Computed values

Q: What does r2SCAN+rVV10 give for RuPtIn2 [Fm-3m]?
A: The net magnetic moment μ is 0.00 μ_B/atom.

Q: What does HSE06 hybrid DFT give for Li$_2$Sc$_3$Mg$_2$Ni$_4$Zn$_3$Sb$_7$ [I-4m2, #119]?
A: The net magnetic moment μ is 0.00 μ_B/atom.

Task: estimate the r2SCAN meta-GGA result for TaVP4 [C2/m].
Answer: net magnetic moment μ 0.00 μ_B/atom

Q: What does r2SCAN+U give for Ag4Ni2(TeO6)(TeO3) [Cm]?
A: The net magnetic moment μ is 0.00 μ_B/atom.

Task: estimate the HSE06+D3 result for AuAlSnTe4 [Imma].
Answer: net magnetic moment μ 0.00 μ_B/atom

Task: estimate the r2SCAN+U result for magnesium cobalt oxide (Mg$_{15}$CoO$_{16}$) [P4/mmm, #123].
Answer: net magnetic moment μ 0.00 μ_B/atom

Task: estimate the r2SCAN+rVV10 result for Dy$_5$AsSe$_5$ [C2/m, #12] (remark: 4f moments left out).
Answer: net magnetic moment μ 0.00 μ_B/atom

Task: estimate the r2SCAN meta-GGA result for lutetium hafnium osmium boride (LuHfOsB$_2$) [P4/mbm, #127].
Answer: net magnetic moment μ 0.00 μ_B/atom

Task: estimate the r2SCAN meta-GGA result for Zr$_4$TiAlSi$_2$N [C2/m, #12].
Answer: net magnetic moment μ 0.00 μ_B/atom

Task: estimate the r2SCAN+rVV10 result for KAlSnSb2 [P3m1].
Answer: net magnetic moment μ 0.00 μ_B/atom

Task: estimate the r2SCAN+rVV10 result for silver aluminum selenide (AgAlSe$_2$) [P2$_1$2$_1$2$_1$, #19].
Answer: net magnetic moment μ 0.00 μ_B/atom

Q: What does DFT (PBEsol) give for the Hf-Ti-W-Al compound HfTi$_3$W$_2$Al$_2$ [Pn-3m, #224]?
A: The net magnetic moment μ is 0.00 μ_B/atom.

Task: estimate the r2SCAN meta-GGA result for lead cadmium oxide (Pb$_3$Cd$_2$O$_8$) [P4$_3$32, #212].
Answer: net magnetic moment μ 0.00 μ_B/atom

Task: estimate the r2SCAN meta-GGA result for potassium calcium chloride (K$_6$CaCl$_8$) [Fm-3m, #225].
Answer: net magnetic moment μ 0.00 μ_B/atom

Task: estimate the r2SCAN meta-GGA result for Ga$_2$Al$_3$SeI$_9$ [R-3, #148].
Answer: net magnetic moment μ 0.00 μ_B/atom

Task: estimate the r2SCAN meta-GGA result for the Hf-Ir-In-Sn compound Hf$_2$Ir$_4$InSn [P4/mmm, #123].
Answer: net magnetic moment μ 0.00 μ_B/atom

Task: estimate the r2SCAN meta-GGA result for Fe4Al3 [I4/mmm].
Answer: net magnetic moment μ 0.00 μ_B/atom

Q: What does r2SCAN meta-GGA give for the Ba-Au-Sn compound Ba$_4$Au$_2$Sn$_{21}$ [Fmm2, #42]?
A: The net magnetic moment μ is 0.00 μ_B/atom.

Task: estimate the r2SCAN+rVV10 result for W2Ga5 [P4/mbm].
Answer: net magnetic moment μ 0.00 μ_B/atom

Q: What does r2SCAN+rVV10 give for NaHoTe2 [R-3m] (remark: 4f moments left out)?
A: The net magnetic moment μ is 0.00 μ_B/atom.

Task: estimate the r2SCAN meta-GGA result for strontium magnesium nickel hydride (SrMgNiH$_4$) [P2$_1$3, #198].
Answer: net magnetic moment μ 0.00 μ_B/atom

Q: What does r2SCAN+rVV10 give for potassium magnesium bismuth selenide (KMg$_2$BiSe) [P2/m, #10]?
A: The net magnetic moment μ is 0.00 μ_B/atom.

Q: What does r2SCAN+U+rVV10 give for VSiF$_8$ [Pmna, #53]?
A: The net magnetic moment μ is 0.00 μ_B/atom.

Q: What does r2SCANh give for Te3Se3 [R3]?
A: The net magnetic moment μ is 0.00 μ_B/atom.

Q: What does HSE06 hybrid DFT give for thallium barium niobium oxide (TlBa$_2$NbO$_6$) [R-3m, #166]?
A: The net magnetic moment μ is 0.00 μ_B/atom.

Task: estimate the r2SCAN meta-GGA result for LiNi$_{20}$Si$_2$B$_6$ [Fm-3m, #225].
Answer: net magnetic moment μ 0.00 μ_B/atom

Task: estimate the DFT (PBEsol) result for Hf5Si3 [I4/mcm].
Answer: net magnetic moment μ 0.00 μ_B/atom

Task: estimate the r2SCAN+U result for Cs2Mg2W3O12 [P213].
Answer: net magnetic moment μ 0.00 μ_B/atom

Task: estimate the r2SCAN meta-GGA result for chromium iridium boride (Cr$_2$IrB$_6$) [Cmcm, #63].
Answer: net magnetic moment μ 0.00 μ_B/atom

Q: What does r2SCAN+U give for copper hafnium oxide (CuHfO$_3$) [P2$_1$/c, #14] (remark: the magnetic order is undecided)?
A: The net magnetic moment μ is 0.20 μ_B/atom.

Q: What does r2SCAN meta-GGA give for yttrium beryllium oxide (Y$_2$BeO$_4$) [Pnma, #62]?
A: The net magnetic moment μ is 0.00 μ_B/atom.

Task: estimate the r2SCAN+rVV10 result for tin selenide (Sn$_2$Se$_3$) [P-3m1, #164].
Answer: net magnetic moment μ 0.00 μ_B/atom